Simulation summary

Within r²SCAN+rVV10, La2GaSb4 (No. 115) is found to have an absorptive part of the interband relative permittivity at 3 eV of 16 and an absorptive part of the interband relative permittivity at 5 eV of 8.7.
Within r²SCAN, Sc3Ru2Cu (P4/mmm) is found to have an absorptive part of the interband relative permittivity at 3 eV of 11 and an absorptive part of the interband relative permittivity at 5 eV of 11.
ordered CaIn0.5Al0.5 (No. 123) was studied in r²SCAN, where its absorptive part of the interband relative permittivity at 3 eV equals 8.2 and its absorptive part of the interband relative permittivity at 5 eV equals 5.0.
Within r²SCAN, Ta3NbW2 (P4/mmm) is found to have an absorptive part of the interband relative permittivity at 0.5 eV of 98, an absorptive part of the interband relative permittivity at 0.75 eV of 50, an absorptive part of the interband relative permittivity at 1 eV of 19, an absorptive part of the interband relative permittivity at 1.25 eV of 15, an absorptive part of the interband relative permittivity at 1.5 eV of 17 and an absorptive part of the interband relative permittivity at 2 eV of 16.
Mg6PdSn (No. 123) was studied in r²SCAN, where its absorptive part of the interband relative permittivity at 0.5 eV equals 119, its absorptive part of the interband relative permittivity at 0.75 eV equals 52, its absorptive part of the interband relative permittivity at 1 eV equals 42, its absorptive part of the interband relative permittivity at 1.25 eV equals 28, its absorptive part of the interband relative permittivity at 1.5 eV equals 31 and its absorptive part of the interband relative permittivity at 2 eV equals 20.
Within r²SCAN, LaMg4Ir2 (No. 136) is found to have an absorptive part of the interband relative permittivity at 0.5 eV of 72, an absorptive part of the interband relative permittivity at 0.75 eV of 43, an absorptive part of the interband relative permittivity at 1 eV of 35, an absorptive part of the interband relative permittivity at 1.25 eV of 38, an absorptive part of the interband relative permittivity at 1.5 eV of 29 and an absorptive part of the interband relative permittivity at 2 eV of 20.
Y4Rh9Ga5 (No. 166) was studied in r²SCAN, where its absorptive part of the interband relative permittivity at 0.5 eV equals 78, its absorptive part of the interband relative permittivity at 0.75 eV equals 56, its absorptive part of the interband relative permittivity at 1 eV equals 44, its absorptive part of the interband relative permittivity at 1.25 eV equals 36, its absorptive part of the interband relative permittivity at 1.5 eV equals 30 and its absorptive part of the interband relative permittivity at 2 eV equals 22.
Within r²SCAN, In4Ga5Sn2 (No. 10) is found to have an absorptive part of the interband relative permittivity at 0.5 eV of 200, an absorptive part of the interband relative permittivity at 0.75 eV of 126, an absorptive part of the interband relative permittivity at 1 eV of 88, an absorptive part of the interband relative permittivity at 1.25 eV of 67, an absorptive part of the interband relative permittivity at 1.5 eV of 46 and an absorptive part of the interband relative permittivity at 2 eV of 20.
Within r²SCAN+rVV10, TiTeS (No. 11) is found to have an absorptive part of the interband relative permittivity at 3 eV of 6.8 and an absorptive part of the interband relative permittivity at 5 eV of 5.1.
Ni2PdZn3 (No. 123) was studied in r²SCAN, where its absorptive part of the interband relative permittivity at 0.5 eV equals 30, its absorptive part of the interband relative permittivity at 0.75 eV equals 24, its absorptive part of the interband relative permittivity at 1 eV equals 19, its absorptive part of the interband relative permittivity at 1.25 eV equals 20, its absorptive part of the interband relative permittivity at 1.5 eV equals 18 and its absorptive part of the interband relative permittivity at 2 eV equals 13.
Within r²SCAN, CoNi2Cu (No. 47) is found to have an absorptive part of the interband relative permittivity at 3 eV of 11 and an absorptive part of the interband relative permittivity at 5 eV of 4.3.
Within r²SCAN, LuMgAu2 (No. 225) is found to have an absorptive part of the interband relative permittivity at 3 eV of 4.1 and an absorptive part of the interband relative permittivity at 5 eV of 5.1.
Nb2Ni12P7 (No. 174) was studied in r²SCAN, where its absorptive part of the interband relative permittivity at 0.5 eV equals 53, its absorptive part of the interband relative permittivity at 0.75 eV equals 53, its absorptive part of the interband relative permittivity at 1 eV equals 46, its absorptive part of the interband relative permittivity at 1.25 eV equals 33, its absorptive part of the interband relative permittivity at 1.5 eV equals 27 and its absorptive part of the interband relative permittivity at 2 eV equals 18.
W2Ir3Ga (No. 123) was studied in r²SCAN, where its absorptive part of the interband relative permittivity at 0.5 eV equals 40, its absorptive part of the interband relative permittivity at 0.75 eV equals 36, its absorptive part of the interband relative permittivity at 1 eV equals 26, its absorptive part of the interband relative permittivity at 1.25 eV equals 27, its absorptive part of the interband relative permittivity at 1.5 eV equals 30 and its absorptive part of the interband relative permittivity at 2 eV equals 30.
Sc2CuAg3 (No. 99) was studied in r²SCAN, where its absorptive part of the interband relative permittivity at 0.5 eV equals 18, its absorptive part of the interband relative permittivity at 0.75 eV equals 11, its absorptive part of the interband relative permittivity at 1 eV equals 15, its absorptive part of the interband relative permittivity at 1.25 eV equals 21, its absorptive part of the interband relative permittivity at 1.5 eV equals 16 and its absorptive part of the interband relative permittivity at 2 eV equals 18.
Within r²SCAN, YIrB4 (No. 65) is found to have an absorptive part of the interband relative permittivity at 3 eV of 14 and an absorptive part of the interband relative permittivity at 5 eV of 11.
Within r²SCAN, Ca4AlSn3 (I4/mcm) is found to have an absorptive part of the interband relative permittivity at 3 eV of 16 and an absorptive part of the interband relative permittivity at 5 eV of 6.3.
Within r²SCAN, Y3Ni4Ga4 (No. 217) is found to have an absorptive part of the interband relative permittivity at 3 eV of 15 and an absorptive part of the interband relative permittivity at 5 eV of 7.3.
Within r²SCAN, Sc2Ru3Ga3 (No. 47) is found to have an absorptive part of the interband relative permittivity at 3 eV of 16 and an absorptive part of the interband relative permittivity at 5 eV of 11.
Sc6BiSb5 (No. 12) was studied in r²SCAN+rVV10, where its absorptive part of the interband relative permittivity at 0.5 eV equals 4.8, its absorptive part of the interband relative permittivity at 0.75 eV equals 4.6, its absorptive part of the interband relative permittivity at 1 eV equals 14, its absorptive part of the interband relative permittivity at 1.25 eV equals 17, its absorptive part of the interband relative permittivity at 1.5 eV equals 17 and its absorptive part of the interband relative permittivity at 2 eV equals 16.
Tl4PbCdO8 (No. 160) was studied in r²SCAN, where its absorptive part of the interband relative permittivity at 3 eV equals 2.1 and its absorptive part of the interband relative permittivity at 5 eV equals 4.0.
Within r²SCAN, SrNi2In5 (No. 71) is found to have an absorptive part of the interband relative permittivity at 3 eV of 16 and an absorptive part of the interband relative permittivity at 5 eV of 6.2.
SrZn (No. 194) was studied in r²SCAN+rVV10, where its absorptive part of the interband relative permittivity at 3 eV equals 2.0 and its absorptive part of the interband relative permittivity at 5 eV equals 2.9.
Y3Pd7Si4 (C2/m) was studied in r²SCAN, where its absorptive part of the interband relative permittivity at 0.5 eV equals 73, its absorptive part of the interband relative permittivity at 0.75 eV equals 59, its absorptive part of the interband relative permittivity at 1 eV equals 35, its absorptive part of the interband relative permittivity at 1.25 eV equals 24, its absorptive part of the interband relative permittivity at 1.5 eV equals 20 and its absorptive part of the interband relative permittivity at 2 eV equals 16.